Simulation summary

| Crystal | System | Functional | Remark | Result |
|---|---|---|---|---|
| crystalline Os$_{3}$W–amorphous ZrO$_{2}$ interface, with 2 O/nm² at the interface | - | DFT-r2SCAN | a learned potential made the glass; this method failed its lab check | Φ$_{m}$,eff 4.658 eV |
| NiGe(212)/Ge(001) interface with In substituted for Ge | areal density 0.78 × 10¹⁴ cm⁻² | DFT-r2SCAN | the contact is strongly strained; an idealized interface; this method failed its lab check | impurity energy at the interface relative to the Ge interior -0.91 eV; segregation energy E$_{seg}$ from the NiGe interior -0.53 eV |
| Zn substituting for Ge or Si at the Ge/Si(110) heterointerface | areal density 1.59 × 10¹⁴ cm⁻² | DFT-HSE06 | - | relative energy E$_{rel}$ on an interior Si lattice site (main interface site taken as zero) 0.92 eV; energy difference ΔE (substitutional site in the 2nd Ge atomic plane minus main interfacial site) 0.00 eV; relative energy E$_{rel}$ on an interior Ge lattice site (main interface site taken as zero) -0.10 eV |
| AlTa–amorphous SiO$_{2}$ interface | - | DFT-r2SCAN | a learned potential made the glass | Φ$_{m}$,eff 4.002 eV; work function of the separated electrode 4.243 eV; ideal work of separation with unrelaxed surfaces 0.945 J m⁻² |
| largely disordered Ti3Cd on amorphous ZrO2 with 4.5 O/nm² between them | - | DFT-r2SCAN | a learned potential made the glass; this method failed its lab check | Φ$_{m}$,eff 3.552 eV |
| 3C-SiC (110)–ScZn interface | - | r²SCAN with HSE06 band edges | this method failed its lab check | barrier height Φ$_{Bn}$ 0.64 eV; barrier height Φ$_{Bp}$ 1.59 eV |
| P2/c InNbO$_{4}$ (110) on a F$\bar{4}$3m ZnTe (110) substrate | - | r²SCAN+rVV10 with HSE06 band edges | - | VBO (film − the substrate) -2.78 eV; CBO (film − the substrate) 0.05 eV |
| AlAs$_{1-x}$P$_{x}$ (x = 0.9375)–GaAs heterointerface (substrate: GaAs(001)) | - | HSE06 + SOC | - | CBO (second layer − the first layer) 0.313 eV; VBO (first layer − the second layer) -0.880 eV; computed bandgap of the first layer 1.871 eV; computed bandgap of the second layer 1.304 eV |
| amorphous La$_{0.9}$Y$_{0.1}$O$_{1.09}$N$_{0.27}$ in contact with 4H-SiC | - | r²SCAN with hybrid band edges | a learned potential made the glass | hole injection barrier 0.291 eV |
| monolayer PdS2 on Rh(111) | - | r²SCAN+rVV10 with HSE06 band edges | the sheet didn't stay whole; this method failed a lab check: a barrier's change between two contacts, against spectra | barrier height Φ$_{Bn}$ 0.745 eV; barrier height Φ$_{Bp}$ 1.492 eV |
| P$\bar{4}$m2 AlGaAs$_{2}$ (100) [zincblende (110)] on a P4$_{1}$2$_{1}$2 SiO$_{2}$ (100) substrate | - | r²SCAN+rVV10 with HSE06 band edges | - | VBO (film − the substrate) 2.84 eV; CBO (film − the substrate) -2.97 eV |
| Im$\bar{3}$m Ra (110) grown on I4/mmm SrGa$_{4}$ (101) | - | r²SCAN+rVV10 | - | W$_{sep}$ 1.76 J m⁻²; shortest interatomic distance across the interface 3.26 Å; ΔΦ (film relative to the substrate) -2.15 eV |
| Ca(111) on Nb2C(01−12) (anti-CdI2 structure) | - | r²SCAN+rVV10 | - | W$_{sep}$ 2.01 J m⁻²; work of adhesion (limited to the metal's work of cohesion) 1.12 J m⁻²; contact angle (CA) 0 °; equilibrium interfacial distance d$_{0}$ 2.12 Å |
| substitutional C on the N site at the ZrB$_{2}$(0001)/GaN(0001) interface | areal density 2.85 × 10¹⁴ cm⁻² | DFT-HSE06 | the cell has a built-in field; a lone dopant may differ; an idealized interface; the same calculation in r2SCAN failed its lab check on Si and Ge | electron Schottky barrier height 1.60 eV; p-type Schottky barrier height 1.60 eV |
| In$_{x}$Ga$_{1-x}$N (x = 0.0625)–Al$_{x}$Ga$_{1-x}$N (x = 0.1875) heterointerface (substrate: Al$_{0.5}$Ga$_{0.5}$N(0001)) | - | HSE06 + SOC | this method failed a lab check: barrier for holes | VBO (first layer − the second layer) 0.236 eV |
| P6$_{3}$/mmc Zr (0001) grown on Cmc2$_{1}$ SrBi$_{2}$Ta$_{2}$O$_{9}$ (110) | - | r²SCAN+rVV10 | - | shortest interatomic distance across the interface 2.04 Å; dipole potential step across the interface 0.63 eV |